Relaxed structures from a DFT study of Re on Si's site at the perfect screw dislocation in Si (Fd-3m)

They can include metastable forms and reference structures, such as a clean host or a free molecule. Learned potentials proposed many of the starting structures, and made any amorphous part.

The defect in the dipole's cell (ReSi575, charge -1), relaxed in r2SCAN:
576
Lattice="20.3435 -18.8596 1.9249 19.8426 18.8596 -1.9245 0 0 15.3992" pbc="T T T"
Si 28.898 9.796 -0.948
Si 13.284 8.994 -0.707
Si 26.666 9.049 -0.73
Si 13.279 6.634 -0.64
Si 15.512 9.778 -0.55
Si 24.419 12.999 -0.566
Si 17.766 5.877 -0.469
Si 24.443 5.916 -0.541
Si 19.986 6.68 -0.458
Si 19.979 9.036 -0.49
Si 22.202 9.838 -0.533
Si 15.518 12.133 -0.502
Si 22.195 12.197 -0.472
Si 17.736 12.935 -0.426
Si 17.791 3.522 -0.335
Si 17.718 15.29 -0.28
Si 19.926 16.105 -0.267
Si 36.864 -0.43 0.046
Si 28.878 0.41 0.003
Si 39.057 0.385 0.043
Si 19.851 18.457 -0.01
Si 5.6 0.445 0.089
Si 32.125 0.078 0.346
Si 13.5 -2.814 0.353
Si 26.864 -2.651 0.401
Si 5.493 2.794 0.362
Si 34.478 3.407 0.443
Si 11.317 -3.708 0.643
Si 32.266 2.506 0.608
Si 7.722 3.528 0.602
Si 11.307 -6.029 0.721
Si 7.718 5.908 0.687
Si 29.175 -6.56 0.755
Si 30.031 6.631 0.856
Si 30.026 8.996 0.927
Si 9.932 9.067 0.926
Si 9.058 -6.701 1.05
Re 30.203 -1.242 0.98
Si 9.93 6.693 1.022
Si 31.371 -5.695 1.115
Si 27.791 5.911 1.136
Si 31.545 -3.259 1.236
Si 27.793 3.564 1.175
Si 12.16 9.835 1.153
Si 25.555 9.831 1.241
Si 12.201 2.686 1.338
Si 14.408 5.856 1.33
Si 25.55 12.199 1.309
Si 6.765 -2.668 1.387
Si 16.634 6.648 1.431
Si 23.33 6.698 1.396
Si 16.631 9.004 1.392
Si 23.324 9.056 1.374
Si 18.853 9.805 1.436
Si 14.407 12.913 1.42
Si 4.55 -3.495 1.515
Si 25.579 2.776 1.496
Si 14.421 3.496 1.477
Si 21.108 5.899 1.473
Si 18.847 12.16 1.493
Si 21.065 12.965 1.479
Si 10.281 -0.551 1.602
Si 18.915 2.735 1.623
Si 21.129 3.542 1.596
Si 21.037 15.32 1.631
Si 33.762 -2.772 1.683
Si 25.552 0.428 1.808
Si 16.775 -0.43 1.941
Si 23.371 -0.384 1.879
Si 2.2 0.415 1.927
Si 12.399 0.358 1.873
Si 18.984 0.384 1.884
Si 33.641 -0.431 2.02
Si 6.675 -0.339 2.037
Si 35.814 0.385 2.031
Si 19.16 -16.121 2.207
Si 21.373 -15.304 2.216
Si 21.279 -3.54 2.175
Si 16.824 -2.785 2.17
Si 23.493 -2.727 2.201
Si 21.356 -12.947 2.336
Si 19.087 -6.707 2.325
Si 21.306 -5.895 2.323
Si 14.614 -3.595 2.283
Si 35.682 2.721 2.311
Si 4.366 3.581 2.288
Si 16.868 -12.246 2.39
Si 23.575 -12.136 2.402
Si 16.871 -9.882 2.427
Si 23.579 -9.775 2.423
Si 19.093 -9.066 2.376
Si 14.628 -5.952 2.417
Si 28.086 -3.426 2.436
Si 14.644 -13.075 2.489
Si 25.8 -8.954 2.549
Si 25.813 -6.595 2.469
Si 10.151 -2.777 2.511
Si 12.415 -9.109 2.63
Si 12.415 -6.757 2.632
Si 28.054 -5.801 2.63
Si 8.813 2.877 2.648
Si 31.16 3.439 2.587
Si 31.152 5.808 2.72
Si 28.934 0.357 2.763
Si 8.709 0.568 2.931
Si 28.901 9.804 2.904
Si 32.508 -6.655 3.045
Si 7.938 -5.878 3.042
Si 28.933 2.706 3.005
Si 11.057 5.873 3.018
Si 26.688 6.656 3.125
Si 13.275 9.029 3.132
Si 26.678 9.026 3.131
Si 7.946 -3.505 3.162
Si 30.258 -2.571 3.183
Si 11.059 3.502 3.167
Si 13.28 6.662 3.205
Si 24.451 5.914 3.312
Si 15.511 9.78 3.305
Si 22.197 9.833 3.315
Si 24.415 12.989 3.275
Si 24.469 3.561 3.425
Si 17.756 5.871 3.38
Si 19.979 6.675 3.388
Si 19.974 9.032 3.359
Si 15.51 12.131 3.355
Si 22.191 12.191 3.377
Si 17.73 12.938 3.431
Si 3.402 -2.722 3.501
Si 15.557 2.707 3.461
Si 22.253 2.759 3.536
Si 17.777 3.514 3.509
Si 34.827 -3.607 3.556
Si 37.006 -2.779 3.622
Si 17.738 15.292 3.604
Si 19.937 16.107 3.608
Si 26.826 -0.371 3.674
Si 3.241 -0.381 3.844
Si 20.109 -0.405 3.829
Si 15.596 0.362 3.814
Si 22.307 0.409 3.79
Si 13.373 -0.458 3.92
Si 36.943 -0.43 3.891
Si 5.405 0.437 3.91
Si 39.129 0.388 3.9
Si 19.855 18.456 3.894
Si 32.569 0.357 4.013
Si 22.5 -16.092 4.115
Si 17.947 -3.572 4.106
Si 20.159 -2.757 4.07
Si 18.048 -15.332 4.169
Si 17.97 -5.929 4.243
Si 24.654 -3.492 4.177
Si 13.482 -2.806 4.199
Si 5.475 2.798 4.214
Si 18.022 -12.981 4.292
Si 24.696 -12.922 4.329
Si 20.239 -12.174 4.272
Si 20.229 -9.819 4.302
Si 22.45 -9.013 4.334
Si 15.753 -6.737 4.327
Si 22.444 -6.656 4.271
Si 26.885 -2.685 4.262
Si 30.43 -0.477 4.338
Si 34.536 3.492 4.293
Si 15.755 -9.096 4.367
Si 24.667 -5.848 4.352
Si 32.317 2.683 4.442
Si 13.536 -12.267 4.455
Si 26.917 -12.131 4.491
Si 13.538 -9.91 4.509
Si 26.921 -9.774 4.492
Si 11.254 -3.535 4.456
Si 7.659 3.693 4.489
Si 29.158 -6.643 4.633
Si 11.266 -5.913 4.556
Si 7.672 6.014 4.554
Si 29.148 -9.007 4.726
Si 30.027 6.623 4.7
Si 9.93 9.047 4.789
Si 30.022 8.989 4.772
Si 9.053 -6.687 4.905
Si 9.923 6.686 4.873
Si 31.408 -5.964 4.968
Si 31.454 -3.635 5.009
Si 27.822 5.814 5.004
Si 12.161 9.794 5.037
Si 27.838 3.421 5.064
Si 25.546 9.842 5.077
Si 6.773 -2.7 5.21
Si 12.208 2.66 5.215
Si 14.4 5.858 5.179
Si 23.324 6.699 5.24
Si 16.627 9.001 5.245
Si 23.32 9.055 5.221
Si 25.541 12.202 5.156
Si 25.592 2.762 5.348
Si 14.425 3.488 5.331
Si 21.102 5.901 5.318
Si 16.631 6.644 5.284
Si 18.852 9.804 5.288
Si 18.845 12.161 5.347
Si 14.386 12.917 5.272
Si 21.067 12.968 5.331
Si 4.553 -3.511 5.357
Si 33.64 -2.792 5.428
Si 21.119 3.547 5.435
Si 8.685 0.538 5.455
Si 18.905 2.736 5.463
Si 21.051 15.324 5.494
Si 25.711 0.419 5.61
Si 6.568 -0.373 5.744
Si 16.772 -0.433 5.736
Si 23.475 -0.38 5.719
Si 18.963 0.383 5.697
Si 33.693 -0.45 5.846
Si 2.212 0.413 5.843
Si 12.293 0.329 5.866
Si 35.855 0.362 5.858
Si 21.29 -3.532 6.022
Si 16.811 -2.786 6.002
Si 19.178 -16.121 6.057
Si 21.387 -15.311 6.066
Si 14.605 -3.6 6.122
Si 23.511 -2.723 6.05
Si 4.362 3.575 6.148
Si 21.363 -12.955 6.186
Si 16.892 -12.212 6.24
Si 19.103 -9.051 6.227
Si 19.093 -6.695 6.177
Si 21.313 -5.888 6.172
Si 35.685 2.704 6.153
Si 14.672 -13.016 6.347
Si 23.58 -12.15 6.254
Si 16.883 -9.857 6.279
Si 23.572 -9.794 6.274
Si 25.79 -6.646 6.319
Si 14.627 -5.957 6.255
Si 28.016 -3.499 6.324
Si 25.798 -9.008 6.396
Si 12.407 -6.747 6.433
Si 8.819 2.764 6.358
Si 12.408 -9.107 6.451
Si 28.017 -5.86 6.496
Si 10.162 -2.886 6.503
Si 31.136 3.46 6.472
Si 31.141 5.829 6.575
Si 28.897 9.795 6.749
Si 10.263 -0.578 6.777
Si 30.396 -0.577 6.797
Si 7.923 -5.876 6.898
Si 30.27 -2.892 6.864
Si 11.04 5.864 6.869
Si 26.67 6.681 6.933
Si 32.508 -6.714 6.963
Si 7.918 -3.507 7.04
Si 11.028 3.493 6.993
Si 13.272 9.004 7.005
Si 26.668 9.037 6.956
Si 28.916 2.719 7.053
Si 24.445 5.912 7.15
Si 13.273 6.641 7.064
Si 24.422 12.995 7.13
Si 17.764 5.876 7.23
Si 19.986 6.678 7.239
Si 19.979 9.034 7.209
Si 15.502 9.782 7.154
Si 22.203 9.836 7.164
Si 15.495 12.139 7.208
Si 22.197 12.195 7.228
Si 15.574 2.715 7.316
Si 24.452 3.559 7.261
Si 17.717 12.937 7.282
Si 34.715 -3.591 7.364
Si 3.423 -2.724 7.352
Si 22.236 2.761 7.372
Si 17.789 3.522 7.361
Si 17.684 15.292 7.443
Si 19.901 16.103 7.449
Si 36.926 -2.783 7.458
Si 20.068 -0.405 7.649
Si 22.275 0.409 7.584
Si 13.565 -0.451 7.735
Si 3.373 -0.38 7.718
Si 26.659 -0.381 7.668
Si 32.415 0.299 7.721
Si 15.727 0.369 7.65
Si 19.825 18.453 7.723
Si 36.866 -0.439 7.778
Si 5.597 0.441 7.799
Si 39.058 0.379 7.769
Si 17.925 -3.568 7.944
Si 20.132 -2.757 7.9
Si 22.495 -16.092 7.981
Si 18.051 -15.34 8.016
Si 24.629 -3.51 8.034
Si 13.499 -2.813 8.05
Si 28.768 0.519 8.032
Si 18.02 -12.987 8.14
Si 20.237 -12.181 8.119
Si 22.432 -6.666 8.121
Si 17.96 -5.925 8.09
Si 5.488 2.788 8.068
Si 34.528 3.461 8.133
Si 24.693 -12.928 8.192
Si 20.225 -9.826 8.151
Si 15.752 -9.089 8.219
Si 22.444 -9.022 8.183
Si 15.743 -6.732 8.179
Si 24.653 -5.866 8.201
Si 26.852 -2.709 8.153
Si 13.529 -12.242 8.309
Si 11.318 -3.709 8.341
Si 32.309 2.638 8.265
Si 7.718 3.518 8.307
Si 26.907 -12.125 8.392
Si 13.525 -9.878 8.359
Si 26.908 -9.775 8.374
Si 11.308 -6.03 8.419
Si 7.711 5.895 8.395
Si 29.139 -6.669 8.496
Si 29.142 -9.028 8.589
Si 30.021 6.647 8.562
Si 30.026 9.009 8.63
Si 9.059 -6.703 8.748
Si 9.926 6.67 8.735
Si 9.923 9.036 8.65
Si 31.365 -5.933 8.848
Si 31.366 -3.587 8.88
Si 27.754 3.653 8.916
Si 27.768 5.975 8.86
Si 12.149 9.805 8.895
Si 25.557 9.829 8.93
Si 12.202 2.687 9.039
Si 14.406 5.862 9.034
Si 25.554 12.196 9.002
Si 6.771 -2.67 9.09
Si 16.634 6.649 9.131
Si 23.33 6.698 9.088
Si 16.628 9.005 9.092
Si 23.326 9.055 9.069
Si 18.852 9.804 9.134
Si 14.367 12.923 9.126
Si 4.557 -3.499 9.217
Si 25.556 2.79 9.193
Si 14.421 3.499 9.178
Si 21.107 5.898 9.169
Si 18.843 12.16 9.192
Si 21.063 12.963 9.177
Si 33.567 -2.815 9.288
Si 10.285 -0.551 9.301
Si 18.911 2.734 9.318
Si 21.125 3.542 9.289
Si 21.035 15.318 9.331
Si 25.463 0.436 9.479
Si 16.771 -0.43 9.633
Si 23.302 -0.383 9.567
Si 2.181 0.41 9.646
Si 12.403 0.359 9.572
Si 18.977 0.383 9.574
Si 33.428 -0.484 9.691
Si 6.682 -0.342 9.74
Si 35.661 0.335 9.712
Si 19.159 -16.127 9.915
Si 21.37 -15.312 9.922
Si 21.235 -3.547 9.855
Si 16.824 -2.785 9.865
Si 23.429 -2.728 9.868
Si 21.348 -12.957 10.04
Si 19.08 -6.708 10.023
Si 21.295 -5.9 10.02
Si 14.614 -3.593 9.98
Si 35.646 2.685 10.013
Si 4.359 3.576 9.994
Si 16.884 -12.229 10.088
Si 23.565 -12.152 10.105
Si 16.875 -9.871 10.128
Si 23.56 -9.796 10.127
Si 19.094 -9.064 10.076
Si 14.63 -5.95 10.116
Si 14.662 -13.036 10.186
Si 25.771 -6.639 10.175
Si 27.989 -3.518 10.191
Si 10.157 -2.778 10.211
Si 12.416 -9.103 10.332
Si 25.777 -8.989 10.254
Si 12.417 -6.753 10.332
Si 31.154 3.45 10.298
Si 28.001 -5.873 10.351
Si 8.815 2.874 10.352
Si 31.154 5.819 10.416
Si 28.77 0.504 10.535
Si 8.715 0.566 10.634
Si 28.901 9.81 10.61
Si 7.942 -5.88 10.741
Si 11.06 5.866 10.729
Si 32.48 -6.693 10.833
Si 30.223 -2.876 10.77
Si 28.899 2.822 10.759
Si 26.667 6.704 10.84
Si 26.668 9.06 10.839
Si 7.954 -3.507 10.863
Si 11.062 3.496 10.873
Si 13.283 6.657 10.92
Si 13.275 9.024 10.86
Si 24.441 5.928 11.012
Si 15.509 9.788 11.002
Si 22.2 9.83 11.012
Si 24.418 12.985 10.97
Si 24.449 3.576 11.12
Si 17.759 5.869 11.078
Si 19.982 6.672 11.086
Si 19.977 9.029 11.055
Si 15.502 12.143 11.051
Si 22.195 12.187 11.072
Si 17.724 12.943 11.125
Si 34.664 -3.587 11.235
Si 3.402 -2.725 11.198
Si 15.56 2.705 11.16
Si 22.239 2.765 11.236
Si 17.78 3.512 11.208
Si 36.886 -2.785 11.312
Si 17.699 15.299 11.275
Si 19.911 16.108 11.289
Si 26.69 -0.334 11.351
Si 3.248 -0.382 11.545
Si 20.083 -0.405 11.528
Si 15.602 0.36 11.514
Si 22.268 0.414 11.487
Si 13.377 -0.458 11.621
Si 36.792 -0.439 11.613
Si 5.411 0.438 11.61
Si 39.025 0.372 11.608
Si 19.835 18.458 11.57
Si 22.492 -16.097 11.823
Si 17.94 -3.573 11.806
Si 24.537 -3.5 11.837
Si 20.148 -2.758 11.769
Si 30.238 -0.793 11.846
Si 32.356 0.243 11.76
Si 18.023 -15.36 11.871
Si 17.967 -5.93 11.944
Si 13.489 -2.804 11.901
Si 26.711 -2.663 11.896
Si 5.478 2.799 11.916
Si 18.004 -13.003 11.994
Si 24.689 -12.928 12.035
Si 20.224 -12.19 11.975
Si 20.216 -9.832 12.005
Si 22.436 -9.023 12.037
Si 15.752 -6.736 12.029
Si 22.422 -6.667 11.972
Si 24.637 -5.851 12.049
Si 34.493 3.439 11.993
Si 15.755 -9.095 12.069
Si 32.268 2.61 12.138
Si 13.538 -12.261 12.156
Si 26.91 -12.139 12.197
Si 13.539 -9.905 12.211
Si 26.909 -9.783 12.2
Si 11.26 -3.533 12.158
Si 7.661 3.696 12.191
Si 11.269 -5.91 12.258
Si 7.676 6.018 12.257
Si 29.135 -9.021 12.442
Si 29.131 -6.663 12.351
Si 30.034 6.621 12.41
Si 30.027 8.99 12.476
Si 9.934 9.054 12.495
Si 9.056 -6.683 12.608
Si 9.925 6.692 12.578
Si 31.351 -5.927 12.743
Si 27.807 5.875 12.716
Si 31.283 -3.581 12.816
Si 27.807 3.507 12.775
Si 12.156 9.824 12.756
Si 25.541 9.854 12.79
Si 6.777 -2.701 12.907
Si 12.213 2.656 12.917
Si 14.408 5.846 12.882
Si 23.32 6.701 12.946
Si 16.632 9.002 12.938
Si 23.319 9.058 12.924
Si 25.538 12.21 12.861
Si 25.571 2.793 13.043
Si 14.432 3.48 13.033
Si 21.1 5.902 13.021
Si 16.635 6.643 12.981
Si 18.857 9.804 12.982
Si 18.852 12.162 13.035
Si 14.394 12.924 12.976
Si 21.072 12.968 13.023
Si 4.559 -3.514 13.05
Si 21.118 3.547 13.142
Si 33.519 -2.813 13.179
Si 8.691 0.537 13.155
Si 18.905 2.735 13.167
Si 21.049 15.325 13.171
Si 25.634 0.456 13.299
Si 6.576 -0.374 13.441
Si 16.774 -0.434 13.443
Si 23.427 -0.375 13.414
Si 18.965 0.383 13.41
Si 2.2 0.416 13.527
Si 12.298 0.327 13.568
Si 35.656 0.318 13.604
Si 21.272 -3.533 13.729
Si 16.819 -2.786 13.71
Si 33.43 -0.497 13.687
Si 19.152 -16.134 13.764
Si 21.369 -15.319 13.769
Si 14.611 -3.599 13.827
Si 23.484 -2.719 13.753
Si 4.365 3.587 13.845
Si 21.355 -12.959 13.889
Si 16.872 -12.236 13.941
Si 19.092 -9.061 13.93
Si 19.086 -6.702 13.88
Si 21.304 -5.89 13.877
Si 27.907 -3.35 13.856
Si 35.637 2.668 13.866
Si 14.65 -13.053 14.045
Si 23.577 -12.143 13.955
Si 16.872 -9.874 13.981
Si 23.576 -9.781 13.975
Si 25.803 -6.597 14.014
Si 14.629 -5.956 13.958
Si 25.803 -8.971 14.095
Si 12.409 -6.745 14.135
Si 29.902 -2.063 14.069
Si 8.823 2.764 14.057
Si 12.411 -9.104 14.155
Si 28.02 -5.74 14.162
Si 10.164 -2.886 14.204
Si 31.178 3.427 14.185
Si 31.157 5.805 14.275
Si 10.266 -0.578 14.479
Si 7.923 -5.873 14.6
Si 28.965 2.678 14.641
Si 11.045 5.864 14.567
Si 32.499 -6.671 14.695
Si 7.919 -3.505 14.741
Si 11.03 3.493 14.693
Si 26.666 6.695 14.653
Si 3.423 -2.724 15.038
Si 15.578 2.71 15.019
Si 24.453 3.562 14.974
Si 34.722 -3.588 15.066
Si 36.93 -2.778 15.148
Si 22.239 2.761 15.081
Si 26.668 -0.327 15.31
Si 22.288 0.409 15.309
Si 13.566 -0.452 15.44
Si 3.377 -0.378 15.398
Si 20.079 -0.405 15.366
Si 15.73 0.366 15.357
Si 20.146 -2.756 15.622
Si 22.497 -16.087 15.677
Si 18.013 -15.364 15.718
Si 17.936 -3.567 15.657
Si 24.647 -3.491 15.731
Si 18.003 -13.006 15.841
Si 20.223 -12.189 15.819
Si 22.44 -6.66 15.822
Si 17.961 -5.925 15.795
Si 24.703 -12.912 15.89
Si 20.222 -9.831 15.851
Si 15.751 -9.093 15.92
Si 22.444 -9.017 15.883
Si 15.744 -6.734 15.881
Si 24.661 -5.846 15.901
Si 13.532 -12.252 16.009
Si 26.918 -12.094 16.088
Si 13.528 -9.885 16.059
Si 26.93 -9.733 16.066
Si 29.162 -8.949 16.27
